DFT results

We ran HSE06+D3 on TiSeS (P3m1, No. 156) and found that its energy of formation is -1.37 eV per atom.

When Ba2GaSi3 (Pmm2, No. 25) is calculated with DFT-r2SCAN, the volume is 25.8 Å³ per atom.

When LiFe2CrO4 (C2, No. 5) is calculated with PBE0, the largest atomic moment is 3.41 μB, the magnetisation is 0.00 T and the lead of parallel spins over the best other order is -5 meV per magnetic atom.

We ran DFT-r2SCAN on rhenium tetrafluoride (I4/mmm, No. 139) and found that its volume is 12.3 Å³ per atom.